First-principles data

- Fr2ScInCl6 [Fm-3m]: HSEsol total magnetic moment per atom 0.00 μB per atom
- Al4Cu3LiTe8 [P-4, #81]: DFT-r2SCAN crystal density 4.93 g/cm^3, energy relative to competing phases 6 meV per atom, cohesive energy of the solid 3.39 eV per atom
- GaMg3N3 [C2/m, #12]: DFT-r2SCAN crystal density 3.61 g/cm^3, energy relative to competing phases 13 meV per atom, cohesive energy of the solid 4.02 eV per atom
- Pd2NiIn [Fm-3m]: DFT-PBEsol total magnetic moment per atom 0.00 μB per atom
- Fe3NiO5F [P21, #4]: the RPA on the spins' coupling (on r2SCAN+U's orbitals) RPA energy gain of ferromagnetic over antiparallel alignment -198 meV per magnetic atom
- BaSe [Pm-3m, #221], compare: structure: PBEsol against the same structure relaxed again PBEsol energy relative to the lower-energy structure in its trial report 145 meV per atom
- Ni4Nb4TaP4 [I4/m, #87], (1 1 0) facet, without spin polarization: DFT-r2SCAN work function 4.11 eV
- CrBiBPTe6 [P1, #1]: r2SCAN+rVV10 crystal density 6.07 g/cm^3, energy relative to competing phases 101 meV per atom, cohesive energy of the solid 3.30 eV per atom
- Be2Nb2O7 [P-1]: DFT-PBEsol crystal density 4.58 g/cm^3, energy relative to competing phases 36 meV per atom
- AlGa4Fe2 [P4/mbm, #127]: DFT-r2SCAN energy gain ΔE of the spin-spiral (SS) state vs. the lowest collinear state 0.0 meV per magnetic atom, spin-spiral rotation angle per unit length 0 ° per nm, departure from collinearity between the closest mutually rotated neighbouring moments in the spiral 0.00 deg
- BiSbS [C2/m, #12]: DFT-r2SCAN total magnetic moment per atom 0.00 μB per atom
- Cu4Ti3Ca3 [Pmmn, #59]: DFT-r2SCAN enthalpy of formation -0.10 eV per atom
- AlTiTaN4 [Pnma]: DFT-r2SCAN crystal density 7.69 g/cm^3, energy relative to competing phases 217 meV per atom, cohesive energy of the solid 6.36 eV per atom, density of states at the Fermi level 0.02 per eV per atom
- Mo2MgSrN4 [P-3m1, #164]: DFT-HSE06 calculated bandgap energy 0.64 eV
- Os3Zr5C [P4/mmm, #123], (1 1 0) facet: DFT-r2SCAN surface energy 2.08 J/m²
- CrLu3Pr3SbTe [P-6, #174]: DFT-r2SCAN elastic shear modulus 35 GPa, elastic modulus (E) 86 GPa